{"formula": "zinc-blende-type GaN alloyed with Gd at a cation fraction of 50%", "case": "stress-free, one quasi-random Ga24Gd24N48 cell", "xc": "r²SCAN+rVV10", "Q_Bader(Ga), mean [e]": 1.57, "Q_Bader(Gd), mean [e]": 1.85, "Q_Bader(N), mean [e]": -1.71}
{"formula": "wz-GaN:Mg,Ge with 12.5% Mg and 12.5% Ge as percentages of all cation sites", "case": "stress-free, one quasi-random Ga36Mg6Ge6N48 cell", "xc": "r²SCAN+rVV10", "Q_Bader(Ga), mean [e]": 1.66, "Q_Bader(Ge), mean [e]": 2.06, "Q_Bader(Mg), mean [e]": 1.70, "Q_Bader(N), mean [e]": -1.72}
{"formula": "wurtzite Ga0.75Sc0.25N with Gd on 8.33% of the cation sites", "case": "stress-free, one quasi-random Ga32Sc12Gd4N48 cell", "xc": "r²SCAN+rVV10", "Q_Bader(Ga), mean [e]": 1.63, "Q_Bader(Gd), mean [e]": 1.88, "Q_Bader(Sc), mean [e]": 1.89, "Q_Bader(N), mean [e]": -1.72}
{"formula": "B-substituted Ga0.75Sc0.25N in the layered hexagonal phase, kept flat, with B at 8.33% cation-site occupancy", "case": "stress-free, one quasi-random Ga32Sc12B4N48 cell", "xc": "r²SCAN+rVV10", "Q_Bader(Ga), mean [e]": 1.67, "Q_Bader(B), mean [e]": 2.25, "Q_Bader(Sc), mean [e]": 1.90, "Q_Bader(N), mean [e]": -1.77}
{"formula": "wz-GaN with a cation-site Lu concentration of 41.7%", "case": "stress-free, one quasi-random Ga28Lu20N48 cell", "xc": "r²SCAN+rVV10", "Q_Bader(Ga), mean [e]": 1.62, "Q_Bader(Lu), mean [e]": 1.93, "Q_Bader(N), mean [e]": -1.75}
{"formula": "layered hexagonal (held flat) GaN with Y on 41.7% of the cation sites", "case": "stress-free, one quasi-random Ga28Y20N48 cell", "xc": "r²SCAN+rVV10", "Q_Bader(Ga), mean [e]": 1.60, "Q_Bader(Y), mean [e]": 1.99, "Q_Bader(N), mean [e]": -1.76}
{"formula": "wurtzite GaN with Sc on 25% of the cation sites", "case": "stress-free, one quasi-random Ga36Sc12N48 cell", "xc": "r²SCAN+rVV10", "Q_Bader(Ga), mean [e]": 1.65, "Q_Bader(Sc), mean [e]": 1.89, "Q_Bader(N), mean [e]": -1.71}
{"formula": "monoclinic Hf0.5Zr0.5O2, space group P21/c, doped with gallium (12.5% of cation sites) and containing 3.12% compensating oxygen vacancies", "case": "clamped to the polar phase's (001) plane at -2% biaxial strain, in its own lowest orientation, one quasi-random Hf14Zr14Ga4O62 cell", "xc": "r²SCAN+rVV10", "Q_Bader(Ga), mean [e]": 2.02, "Q_Bader(Hf), mean [e]": 2.71, "Q_Bader(Zr), mean [e]": 2.67, "Q_Bader(O), mean [e]": -1.34}
{"formula": "monoclinic (P21/c) ZrO2 with Ga on 6.25% of the cation sites and Nb on 6.25% of the cation sites", "case": "stress-free, one quasi-random Zr28Ga2Nb2O64 cell", "xc": "r²SCAN+rVV10", "Q_Bader(Ga), mean [e]": 2.02, "Q_Bader(Zr), mean [e]": 2.68, "Q_Bader(Nb), mean [e]": 2.88, "Q_Bader(O), mean [e]": -1.33}
{"formula": "wz-GaN with a cation-site Y concentration of 8.33%", "case": "(0001) film at +1% biaxial strain, one quasi-random Ga44Y4N48 cell", "xc": "r²SCAN+rVV10", "Q_Bader(Ga), mean [e]": 1.65, "Q_Bader(Y), mean [e]": 2.01, "Q_Bader(N), mean [e]": -1.68}
{"formula": "zinc blende GaN with La on 16.7% of the cation sites", "case": "stress-free, one quasi-random Ga40La8N48 cell", "xc": "r²SCAN+rVV10", "Q_Bader(Ga), mean [e]": 1.62, "Q_Bader(La), mean [e]": 1.83, "Q_Bader(N), mean [e]": -1.65}
{"formula": "layered hexagonal (held flat) GaN", "case": "clamped to the wurtzite phase's (0001) plane at +2% biaxial strain", "xc": "r²SCAN+rVV10", "Q_Bader(Ga), mean [e]": 1.71, "Q_Bader(N), mean [e]": -1.71}
{"formula": "wz-GaN:Mg,Si with 8.33% Mg and 8.33% Si as percentages of all cation sites", "case": "(0001) film at -2% biaxial strain, one quasi-random Ga40Mg4Si4N48 cell", "xc": "r²SCAN+rVV10", "Q_Bader(Ga), mean [e]": 1.67, "Q_Bader(Mg), mean [e]": 1.69, "Q_Bader(Si), mean [e]": 3.15, "Q_Bader(N), mean [e]": -1.80}
{"formula": "wz-GaN:Mg,Hf with 8.33% Mg and 8.33% Hf as percentages of all cation sites", "case": "stress-free, one quasi-random Ga40Mg4Hf4N48 cell", "xc": "r²SCAN+rVV10", "Q_Bader(Ga), mean [e]": 1.66, "Q_Bader(Mg), mean [e]": 1.70, "Q_Bader(Hf), mean [e]": 2.33, "Q_Bader(N), mean [e]": -1.72}
{"formula": "wz-GaN:Ca,Ti with 16.7% Ca and 16.7% Ti as percentages of all cation sites", "case": "(0001) film at +2% biaxial strain, one quasi-random Ga32Ca8Ti8N48 cell", "xc": "r²SCAN+rVV10", "Q_Bader(Ga), mean [e]": 1.63, "Q_Bader(Ca), mean [e]": 1.46, "Q_Bader(Ti), mean [e]": 2.03, "Q_Bader(N), mean [e]": -1.67}
{"formula": "La-substituted GaN in the layered hexagonal phase, kept flat, with La at 8.33% cation-site occupancy", "case": "clamped to the wurtzite phase's (0001) plane at -3% biaxial strain, one quasi-random Ga44La4N48 cell", "xc": "r²SCAN+rVV10", "Q_Bader(Ga), mean [e]": 1.62, "Q_Bader(La), mean [e]": 1.88, "Q_Bader(N), mean [e]": -1.65}
{"formula": "wurtzite GaN with Zn on 4.17% of the cation sites and Si on 4.17% of the cation sites", "case": "stress-free, one quasi-random Ga44Zn2Si2N48 cell", "xc": "r²SCAN+rVV10", "Q_Bader(Ga), mean [e]": 1.67, "Q_Bader(Zn), mean [e]": 1.12, "Q_Bader(Si), mean [e]": 3.15, "Q_Bader(N), mean [e]": -1.71}
{"formula": "sphalerite-type GaN with Mg and Ta occupying 25% and 12.5% of the cation sublattice, respectively", "case": "stress-free, one quasi-random Ga30Mg12Ta6N48 cell", "xc": "r²SCAN+rVV10", "Q_Bader(Ga), mean [e]": 1.62, "Q_Bader(Ta), mean [e]": 2.47, "Q_Bader(Mg), mean [e]": 1.69, "Q_Bader(N), mean [e]": -1.75}
{"formula": "Gd-doped rocksalt Ga0.75Sc0.25N with 4.17% of the cation sites substituted", "case": "stress-free, one quasi-random Ga34Sc12Gd2N48 cell", "xc": "r²SCAN+rVV10", "Q_Bader(Ga), mean [e]": 1.70, "Q_Bader(Sc), mean [e]": 1.92, "Q_Bader(Gd), mean [e]": 1.92, "Q_Bader(N), mean [e]": -1.76}
{"formula": "zinc blende GaN with Zn on 25% of the cation sites and Zr on 25% of the cation sites", "case": "stress-free, one quasi-random Ga24Zn12Zr12N48 cell", "xc": "r²SCAN+rVV10", "Q_Bader(Ga), mean [e]": 1.62, "Q_Bader(Zr), mean [e]": 2.27, "Q_Bader(Zn), mean [e]": 1.08, "Q_Bader(N), mean [e]": -1.65}
{"formula": "monoclinic Hf0.5Zr0.5O2, space group P21/c, doped with gallium (6.25% of cation sites) and containing 1.56% compensating oxygen vacancies", "case": "clamped to the polar phase's (001) plane at -2% biaxial strain, in its own lowest orientation, one quasi-random Hf15Zr15Ga2O63 cell", "xc": "r²SCAN+rVV10", "Q_Bader(Ga), mean [e]": 2.00, "Q_Bader(Hf), mean [e]": 2.71, "Q_Bader(Zr), mean [e]": 2.67, "Q_Bader(O), mean [e]": -1.35}
{"formula": "rock salt Ga0.75Sc0.25N with Lu on 8.33% of the cation sites", "case": "stress-free, one quasi-random Ga32Sc12Lu4N48 cell", "xc": "r²SCAN+rVV10", "Q_Bader(Ga), mean [e]": 1.69, "Q_Bader(Sc), mean [e]": 1.92, "Q_Bader(Lu), mean [e]": 1.97, "Q_Bader(N), mean [e]": -1.77}
{"formula": "wz-GaN with a cation-site Y concentration of 4.17%", "case": "stress-free, one quasi-random Ga46Y2N48 cell", "xc": "r²SCAN+rVV10", "Q_Bader(Ga), mean [e]": 1.66, "Q_Bader(Y), mean [e]": 2.00, "Q_Bader(N), mean [e]": -1.67}
{"formula": "zinc blende Ga0.75Sc0.25N with Lu on 16.7% of the cation sites", "case": "stress-free, one quasi-random Ga28Sc12Lu8N48 cell", "xc": "r²SCAN+rVV10", "Q_Bader(Ga), mean [e]": 1.61, "Q_Bader(Sc), mean [e]": 1.87, "Q_Bader(Lu), mean [e]": 1.91, "Q_Bader(N), mean [e]": -1.72}
{"formula": "B-substituted GaN in the layered hexagonal phase, kept flat, with B at 4.17% cation-site occupancy", "case": "clamped to the wurtzite phase's (0001) plane at +2% biaxial strain, one quasi-random Ga46B2N48 cell", "xc": "r²SCAN+rVV10", "Q_Bader(Ga), mean [e]": 1.70, "Q_Bader(B), mean [e]": 2.27, "Q_Bader(N), mean [e]": -1.72}
{"formula": "wz-GaN:Ca,Ti with 8.33% Ca and 8.33% Ti as percentages of all cation sites", "case": "stress-free, one quasi-random Ga40Ca4Ti4N48 cell", "xc": "r²SCAN+rVV10", "Q_Bader(Ga), mean [e]": 1.65, "Q_Bader(Ca), mean [e]": 1.45, "Q_Bader(Ti), mean [e]": 2.05, "Q_Bader(N), mean [e]": -1.67}
{"formula": "zb-GaN:Ti with Ti on 12.5% of cation sites and compensating cation vacancies on 4.17%", "case": "stress-free, one quasi-random Ga40Ti6N48 cell", "xc": "r²SCAN+rVV10", "Q_Bader(Ga), mean [e]": 1.65, "Q_Bader(Ti), mean [e]": 2.03, "Q_Bader(N), mean [e]": -1.63}
{"formula": "wz-GaN with a cation-site Sb concentration of 8.33%", "case": "stress-free, one quasi-random Ga44Sb4N48 cell", "xc": "r²SCAN+rVV10", "Q_Bader(Ga), mean [e]": 1.66, "Q_Bader(Sb), mean [e]": 1.54, "Q_Bader(N), mean [e]": -1.65}
{"formula": "rock salt GaN with Mg on 25% of the cation sites and Nb on 12.5% of the cation sites", "case": "stress-free, one quasi-random Ga30Mg12Nb6N48 cell", "xc": "r²SCAN+rVV10", "Q_Bader(Ga), mean [e]": 1.72, "Q_Bader(Nb), mean [e]": 2.47, "Q_Bader(Mg), mean [e]": 1.72, "Q_Bader(N), mean [e]": -1.81}
{"formula": "Sc-substituted GaN in the layered hexagonal phase, kept flat, with Sc at 33.3% cation-site occupancy", "case": "clamped to the wurtzite phase's (0001) plane at -2% biaxial strain, one quasi-random Ga32Sc16N48 cell", "xc": "r²SCAN+rVV10", "Q_Bader(Ga), mean [e]": 1.67, "Q_Bader(Sc), mean [e]": 1.87, "Q_Bader(N), mean [e]": -1.74}
{"formula": "sphalerite-type GaN with Zn and Si occupying 25% and 25% of the cation sublattice, respectively", "case": "stress-free, one quasi-random Ga24Zn12Si12N48 cell", "xc": "r²SCAN+rVV10", "Q_Bader(Ga), mean [e]": 1.66, "Q_Bader(Si), mean [e]": 3.14, "Q_Bader(Zn), mean [e]": 1.11, "Q_Bader(N), mean [e]": -1.89}
{"formula": "wz-GaN with a cation-site Gd concentration of 8.33%", "case": "(0001) film at +1% biaxial strain, one quasi-random Ga44Gd4N48 cell", "xc": "r²SCAN+rVV10", "Q_Bader(Ga), mean [e]": 1.65, "Q_Bader(Gd), mean [e]": 1.91, "Q_Bader(N), mean [e]": -1.67}